First-principles data

Crystal	Space group	Functional	Permittivity at 633 nm (ε1)	Permittivity at 633 nm (ε2)
Al<sub>7</sub>Ag<sub>2</sub>YLa<sub>2</sub>	R-3m	DFT (r2SCAN)	0.19	34
GaAl4	R-3m	DFT (r2SCAN)	-58	29